Simulation summary

Task: estimate the r2SCAN+rVV10 result for HF adsorbed on bare CoSi2(111), ending in a Si-Co-Si trilayer (coverage 0.91 per nm², intact).
Answer: net Bader charge of the adsorbate -0.08 e and change in work function on adsorption (ΔΦ) 0.58 eV

Task: estimate the a mean-field microkinetic model on optB88-vdW//rev-vdW-DF2 (worse than guessing on published processes) result for thermal ALD of RuAl on Al-terminated RuAl(100) from Ru(Me-amd)2(CO)2, then AlH3(N(CH3)3) (doses: 10 Pa for 2 s then 100 Pa for 10 s, with 5 s purges, Me-amd: N,N'-dimethylacetamidinate) (remark: this model missed its lab check; depends on steps whose barriers are unknown; growth from the precursor alone may be false; the precursor already loosens a ligand as it lands; the model has no sink for the precursor's carbon, so any that stays limits growth; some by-products' volatility is assumed; the cycles deposit an excess of the co-reactant's metal, with solid Al2O3 favoured; the co-reactant alone keeps depositing its own metal).
Answer: net GPC (Al, 200 °C) 6.5 atoms/nm², net GPC (Ru, 200 °C) 0.00 atoms/nm², net GPC (Al, 300 °C) 1300 atoms/nm² and net GPC (Ru, 300 °C) 0.00 atoms/nm²

Task: estimate the ωB97M-V//ωB97X-D3(BJ) result for gaseous ZrF3(OH) (name: trifluoro(hydroxo)zirconium).
Answer: zirconium 4d content of the orbital containing the added electron in the relaxed negative ion 57 %, zirconium 5s content of the orbital containing the added electron in the relaxed negative ion 33 %, fluorine 2p content of the orbital containing the added electron in the relaxed negative ion 4 %, contribution from outside the free atoms' occupied shells to the extra electron's orbital in the optimised anion 5 % and RMS radius of the excess-electron orbital in the relaxed anion 1.9 Å

Task: estimate the DD-r2SCAN result for a substitutional Ti impurity at the Sn site in cassiterite (SnO<sub>2</sub>) (most stable geometry for each charge state) (remark: not checked against measurements).
Answer: relaxation volume in charge state +1 with the Fermi level at the valence band maximum -3.2 Å³ and relaxation volume of the defect with charge +1, electron chemical potential at the CBM 5.5 Å³

Task: estimate the r2SCAN on r2SCAN+rVV10 geometries result for C on the N site at the 180° domain boundary on the (10-10) plane in wurtzite AlN (zigzag IDB*, ε<sub>xx</sub> = ε<sub>yy</sub> = +2% with z along the polar axis, charge q = -1, 1 defect per 93 Å² of domain wall, wall displaced as a flat plane) (remark: not checked against measurements; uncorrected for its images' field, which can attract the wall).
Answer: activation energy of the single wall step that crosses the defect, taken in the easier direction 2.399 eV, energy barrier for the DW to step through the point defect, hard direction of motion 2.444 eV, maximum cumulative energy rise as the domain wall passes the defect, easier direction 2.593 eV and overall DW propagation barrier across the defect site (harder direction) 2.616 eV

Q: What does transition-state theory on ωB97M-V//r2SCAN+rVV10 give for acetic acid adsorbed on AlN(0001), with NH2 on three in four of the top Al atoms and NH3 on the rest (1.00 nm² cell, gas at 10 Pa) (remark: not checked against measurements; the polar slab has an unscreened field)?
A: The log10 of the equilibrium fractional coverage by the intact molecule at 250 °C, ignoring reactions is -7.3.

Q: What does DFT-HSE06 give for a substitutional Y impurity at the Si site in 4H-SiC (4H polytype, charge 0, spin 1/2, on the quasi-cubic site of Si, about Cs symmetry, nucleus: C with 3 Si at 1.85 to 1.88 Å and 1 Y at 2.23 Å, with the most spin)?
A: The smallest-magnitude principal component of the carbon-13 HFC tensor is 16.5 MHz, the intermediate-magnitude principal value of the ¹³C hyperfine tensor is 16.6 MHz, the A(¹³C) principal value (largest in magnitude) is 179 MHz and the core spin-polarisation contribution to the ¹³C Fermi contact term is -62.9 MHz.

Task: estimate the DFT-r2SCAN result for Ti at the Σ13 (510)[001] symmetric tilt grain boundary in bcc Mo (most open Mo substitutional site, solute coverage 1/0.76 nm⁻²) (remark: this method missed its lab check).
Answer: segregation energy from substitutional solution in bulk molybdenum (negative when the solute is bound) -0.11 eV

Q: What does ωB97M-V//ωB97X-D3(BJ) give for the gas-phase dissociation B(CH2SiMe3)Cl2⁻ → BCl2⁻ + CH2SiMe3 (remark: not checked against measurements; the ion is at best metastable)?
A: The ΔE of dissociation at 0 K is 3.23 eV.

Task: estimate the DFT-HSE06 result for an Ir interstitial defect in quartz (SiO<sub>2</sub>) [#154] (total spin moment of 2 μB in the +1 charge state and 1 μB in the 0 charge state, with a metastable structure in the +1 charge state) (remark: such values missed their lab check).
Answer: E(q = +1, R<sub>eq</sub> of q = 0) − E(q = +1, R<sub>eq</sub> of q = +1) 1.80 eV, HR factor, q = +1, starting at the q = 0 geometry 76, ħω_eff, charge state q = +1, along the +1/0 configuration coordinate 20 meV, E(q = 0, R<sub>eq</sub> of q = +1) − E(q = 0, R<sub>eq</sub> of q = 0) 1.96 eV, HR factor, q = 0, starting at the q = +1 geometry 74 and ħω_eff, charge state q = 0, along the +1/0 configuration coordinate 23 meV

Q: What does HISS give for a substitutional Ir impurity at the Si site in beta-Si<sub>3</sub>N<sub>4</sub> (spin magnetic moments of 0 and 1 μB in charge states +1 and 0, respectively)?
A: The generalized coordinate change ΔQ, charge states +1/0 is 1.80 amu^½ Å and the ΔR<sub>max</sub> between charge states +1 and 0 is 0.13 Å.

Q: What does rev-vdW-DF2 give for SiCl<sub>2</sub> adspecies on the Si termination of tetragonal WSi<sub>2</sub>(112)?
A: The adsorption zero-point energy difference, adsorbed minus free state is 0.05 eV, the net Bader charge of the adsorbate is -0.10 e, the change in work function due to adsorption of one adsorbate per 1.24 nm² is 0.30 eV and the top harmonic vibrational frequency of the adsorbed species is 510 cm-1.

Q: What does HSE06 ΔSCF on r2SCAN geometries give for an O atom (of a hydroxyl; neighbours Zn at 2.16 Å (which has 4 O), In at 2.31 Å (6 O), In at 2.34 Å (6 O); H at 0.980 Å; 0.98 Å from the defect) at interstitial H (charge -1; as a hydroxyl; nearest metals Zn at 2.5 Å, In at 2.6 Å, In at 2.6 Å, In at 3.0 Å and In at 3.3 Å) in non-crystalline In–Ga–Zn oxide with [In]:[Ga]:[Zn] = 10:1:1 (remark: a learned potential made the glass; it may ionize in a larger cell; metals trap two of the electrons, and in HSE06 such forms are almost never as stable as charge +1; without the cell's charged background, about 0.2 eV higher per unit of positive charge)?
A: The O 1s BE shift vs. mean O BE of the defect-free film is 1.35 eV.

Q: What does HSE06 on r2SCAN geometries give for a Zn atom (bonded to 3 O and 1 H; to 4 O without the defect; 1.75 Å from the defect) at an O vacancy holding one H (charge -1; as H on metal; the missing O was bonded to 2 Ga and 1 Zn; nearest metals Zn at 1.7 Å, Ga at 1.8 Å, Ga at 2.6 Å, Zn at 2.9 Å and In at 3.2 Å) in non-crystalline In–Ga–Zn oxide with [In]:[Ga]:[Zn] = 2:1:2 (remark: such values missed their lab check; a learned potential made the glass; it may ionize in a larger cell; metals trap two of the electrons, and in HSE06 such forms are almost never as stable as charge +1; includes a lasting rearrangement of the glass)?
A: The ⁶⁷Zn NMR quadrupolar coupling parameter C_Q is 13.8 MHz.

Q: What does optB88-vdW//r2SCAN+rVV10 give for the reaction Hf(NMe2)4 → Hf(NMe2)3* + NMe2* (Hf(NMe2)4 = tetrakis(dimethylamido)hafnium) at a full inhibitor layer of iodoethane (bound by EtI → C2H4* + I* + ½ H2; 2.5 per nm²) on pristine Ru(0001) (A = 1.57 nm² per cell) (remark: not checked against measurements; from a constrained structure, not a true saddle; the inhibitors move aside, over an unknown barrier)?
A: The E<sub>TS</sub> relative to the separated reactants is 1.01 eV, the E<sub>a</sub> from the adsorbed state is 2.08 eV and the change in transition-state energy on inhibition, inhibited minus uninhibited, most favourable site on each surface is 3.57 eV.

Task: estimate the LAK ΔSCF on r2SCAN geometries result for a Ti atom (bonded to 1 H at 1.97 Å and 5 N at 2.02 to 2.17 Å; bonded to the added H; 4.1 Å into the electrode from the electrode's outer plane) at interstitial H (2.7 Å into the electrode from the electrode's outer plane) in a stack of monoclinic HfO2(010) between TiN(001) electrodes with 3.7 more O per nm² (remark: atoms' shifts narrowly missed their lab check; one small model of the interface).
Answer: Ti 2p3/2 binding energy relative to the Fermi level, calibrated to one measured line 454.66 eV and ΔE<sub>B</sub>(Ti 2p) relative to the electrode-interior average without the defect -0.18 eV

Q: What does HSEsol give for the complex formed by a substitutional C impurity at the Al site and a substitutional C impurity at the Al site in alpha-Al<sub>2</sub>O<sub>3</sub> [#167] (most stable geometry for each charge state) (remark: not checked against measurements)?
A: The E(+3/+2) - E<sub>VBM</sub> is 0.21 eV, the pressure coefficient of the (+3/+2) transition level relative to the valence band maximum is -15 meV/GPa and the ∂(E<sub>CBM</sub> − ε(+3/+2))/∂P is 64 meV/GPa.

Q: What does r2SCAN + Boltzmann transport with a constant mean free path give for ZrNiH3 [Cmcm] (r2SCAN structure, axes a < c < b) (remark: this method missed its lab check)?
A: The Hall carrier concentration n<sub>H</sub> at 295 K (from the magnitude of the mean R<sub>H</sub>) is 7.18 ×10²² cm⁻³ and the ratio of Hall mobility to mean free path (in nm) at 295 K is 0.606 cm²/Vs.

Q: What does DFT-r2SCAN give for an O atom (bonded to 2 In and 1 Ga; to 2 In and 2 Ga without the defect; 2.69 Å from the defect) at interstitial H (charge +1; as a hydroxyl; nearest metals Ga at 2.3 Å, In at 2.5 Å, Ga at 2.7 Å, Ga at 2.8 Å and In at 3.1 Å) in a-In-Ga-O (cation ratio In:Ga = 1:2) (remark: not checked against measurements; a learned potential made the glass; without the cell's charged background, about 0.2 eV higher per unit of positive charge; with the core hole its sign may differ)?
A: The ΔE<sub>B</sub>(O 1s, initial state) with respect to the pristine-film O average is -0.55 eV and the initial-state oxygen 1s core-electron binding energy minus that of the same atom without the defect is -0.04 eV.

Q: What does DFT-PBEsol give for Ta_Al at the 1/2⟨110⟩ edge dislocation in Al [#225] (1/2⟨110⟩(111) slip system, dislocation line along ⟨112⟩, one defect every 9.8 Å along the dislocation)?
A: The d<sub>NN</sub>(Ta) in the bulk is 2.81 Å and the Löwdin charge of Ta in the bulk is 0.04 e.

Task: estimate the r2SCAN with HSE06 band edges result for a substitutional Mn impurity at the Zr site in monoclinic ZrO<sub>2</sub> [#14] (remark: this method missed its lab check).
Answer: lowest value of q among the stable charge states -2 e

Q: What does PBEsol + Boltzmann transport with a constant mean free path give for Ge2 Ru2 Sr1 [#139] (r2SCAN lattice parameters and atomic positions) (remark: not checked against measurements)?
A: The three-axis-averaged transverse orbital Δρ/ρ(0) at Bℓ = 100 T nm (ℓ the mean free path) is 1.3 %, the three-axis-averaged transverse orbital Δρ/ρ(0) at Bℓ = 1000 T nm (ℓ the mean free path) is 37 %, the orbital Δρ/ρ (B ∥ I, three-axis average, Bℓ = 100 T nm) is 0.18 % and the orbital Δρ/ρ (B ∥ I, three-axis average, Bℓ = 1000 T nm) is 5.2 %.

Q: What does rev-vdW-DF2 give for O diffusion along the coincidence interface of Rh(111) with two sheets of graphene (matched at 13:16 surface cells, rotated by 13.9°, graphene strained by -1.6% and -1.6%) (remark: the same calculation in r2SCAN missed its lab check; an idealized interface)?
A: The energy of substitutional O above the most favourable O configuration there is 1.51 eV and the relative energy of interstitial O, referenced to the most stable O state there is 0.00 eV.

Task: estimate the r2SCAN with HSE06 band edges result for Fe on Ga's site in ZnInGaO4 [R3m] (remark: such peaks were too low in GaN; this method missed its lab check on levels).
Answer: luminescence band maximum for radiative capture of an electron by the defect with charge +1 0.79 eV